Ba3SiAlSn2 in Imm2, on the lattice of Ba3GaAlSn2 | HISS+SOC | electronic density of states near the Fermi level (within about 0.2 eV): 0.460 states/eV per atom
HfZr2TiN2 in Pm | WC | electronic density of states near the Fermi level (within about 0.2 eV): 0.484 states/eV per atom
Au2GeTe3 in No. 44 | PBEsol | electronic density of states near the Fermi level (within about 0.2 eV): 0.252 states/eV per atom
Mo3Nb5 in No. 123, pressurized to 10 GPa | PBEsol (remark: doubtful: the k-mesh, or the interpolation on it, may be too coarse) | electronic density of states near the Fermi level (within about 0.2 eV): 0.712 states/eV per atom
HfNbPbTi in No. 99 | LDA | electronic density of states near the Fermi level (within about 0.2 eV): 0.702 states/eV per atom | Fermi-surface average of v_F: 3.740 10⁵ m/s
CHfSiTi in No. 160 | PBEsol | electronic density of states near the Fermi level (within about 0.2 eV): 0.397 states/eV per atom | Fermi-surface average of v_F: 4.801 10⁵ m/s
CoCr4Rh in No. 216 | MS-B86bl | electronic density of states near the Fermi level (within about 0.2 eV): 0.745 states/eV per atom
Hf3Te2 in I4/mmm | LDA | electronic density of states near the Fermi level (within about 0.2 eV): 0.504 states/eV per atom
NiPt7 in No. 225 | PBEsol+SOC | electronic density of states near the Fermi level (within about 0.2 eV): 1.576 states/eV per atom | maximum local spin moment: 0.748 Bohr magnetons | maximum absolute m_orb over all atomic sites: 0.053 Bohr magnetons
Nb3In in Pm-3n, +1.5% uniaxial strain along [110] | HSE06 | electronic density of states near the Fermi level (within about 0.2 eV): 1.004 states/eV per atom
C3Ge2Sn5 in No. 156 | SCAN | electronic density of states near the Fermi level (within about 0.2 eV): 0.161 states/eV per atom
PtSe6SnZr in No. 156, under biaxial strain of +3% in the (0001) plane, other dimensions fixed | LDA | electronic density of states near the Fermi level (within about 0.2 eV): 0.183 states/eV per atom | elastic strain energy: 20.13 meV/atom | average in-plane stress (tensile positive): 4.506 GPa
Li3ScBi2 in P-3m1, on the lattice of Li3YBi2 | LDA | electronic density of states near the Fermi level (within about 0.2 eV): 0.166 states/eV per atom
Co2HfSi2 in No. 139 | WC (remark: doubtful: the average over energy may be far from the value at the Fermi level itself, and can even change the other way) | electronic density of states near the Fermi level (within about 0.2 eV): 0.513 states/eV per atom
CuFe4Ge2Ir in No. 115 | OFR2 | electronic density of states near the Fermi level (within about 0.2 eV): 0.618 states/eV per atom | spin polarization near the Fermi level: -40.92 % | maximum local spin moment: 2.478 Bohr magnetons
Mn6O in No. 162 | vdW-DF-cx | electronic density of states near the Fermi level (within about 0.2 eV): 1.139 states/eV per atom
ZrTaRu2 in P4/mmm | HSE06 | electronic density of states near the Fermi level (within about 0.2 eV): 0.578 states/eV per atom | Fermi-surface average of v_F: 4.610 10⁵ m/s
AlNbW6 in No. 123 | r2SCAN | electronic density of states near the Fermi level (within about 0.2 eV): 0.708 states/eV per atom
HfTiZr4Si4 in P4/m, +1% biaxial strain in the (001) plane | rev-vdW-DF2 | electronic density of states near the Fermi level (within about 0.2 eV): 0.897 states/eV per atom
CuNi5 in No. 187, biaxially strained by -1.5% in the (0001) plane | HSE06 | electronic density of states near the Fermi level (within about 0.2 eV): 0.312 states/eV per atom | spin polarization near the Fermi level: -32.28 % | maximum local spin moment: 1.066 Bohr magnetons
CMn2Si2Zr2 in No. 139 | HSEsol | electronic density of states near the Fermi level (within about 0.2 eV): 0.348 states/eV per atom | spin polarization near the Fermi level: -30.93 % | maximum local spin moment: 3.320 Bohr magnetons
TiB4 in Immm | TM | electronic density of states near the Fermi level (within about 0.2 eV): 0.275 states/eV per atom
titanium(III) nitride in No. 187 | r2SCAN | electronic density of states near the Fermi level (within about 0.2 eV): 0.441 states/eV per atom | Fermi-surface average of v_F: 2.925 10⁵ m/s | spin polarization near the Fermi level: 39.39 % | G_VRH: 171.3 GPa | polycrystalline Young's modulus (Hill): 422.1 GPa | stiffness matrix element C11: 524.5 GPa; vs experiment: TiN (Fm-3m): shear modulus = 210 GPa (polycrystal, 298 K), Young's modulus = 350 GPa
Au6HfMn in No. 12, +2.4% [010] uniaxial strain | HISS | electronic density of states near the Fermi level (within about 0.2 eV): 0.260 states/eV per atom | spin polarization near the Fermi level: 4.10 % | maximum local spin moment: 4.678 Bohr magnetons | elastic strain energy: 2.295 meV/atom | uniaxial normal stress (compression negative): 1.780 GPa
CoY in No. 63, -3% [100] uniaxial strain | HSEsol | electronic density of states near the Fermi level (within about 0.2 eV): 0.469 states/eV per atom | Fermi-surface average of v_F: 4.237 10⁵ m/s
Sc2AlSi2 in Immm | r2SCAN | electronic density of states near the Fermi level (within about 0.2 eV): 0.460 states/eV per atom | G_VRH: 71.94 GPa | polycrystalline Young's modulus (Hill): 176.1 GPa | Poisson's ratio (Hill): 0.224 | longitudinal wave velocity of the polycrystalline aggregate: 7.843 km s⁻¹ | polycrystalline shear wave velocity: 4.679 km s⁻¹
FeSi-type SbZr | PBEsol | electronic density of states near the Fermi level (within about 0.2 eV): 0.414 states/eV per atom | G_VRH: 66.61 GPa | polycrystalline Young's modulus (Hill): 167.7 GPa | stiffness matrix element C11: 231.8 GPa | stiffness matrix element C12: 57.79 GPa | stiffness matrix element C44: 55.66 GPa
TaTiW3 in No. 42 | r2SCAN+rVV10 | electronic density of states near the Fermi level (within about 0.2 eV): 0.852 states/eV per atom
Na2IrF6 in P-31m, at 2.5 GPa | SOGGA | electronic density of states near the Fermi level (within about 0.2 eV): 0.824 states/eV per atom | spin polarization near the Fermi level: -97.84 % | maximum local spin moment: 0.692 Bohr magnetons
PtRu5W2 in No. 38 | HSE12 | electronic density of states near the Fermi level (within about 0.2 eV): 0.282 states/eV per atom
Al3Co2Hf3Rh in No. 189 | rev-vdW-DF2 | electronic density of states near the Fermi level (within about 0.2 eV): 0.627 states/eV per atom
NpCuAsO in P4/nmm | r2SCAN | electronic density of states near the Fermi level (within about 0.2 eV): 0.827 states/eV per atom | spin polarization near the Fermi level: 87.95 % | maximum local spin moment: 3.311 Bohr magnetons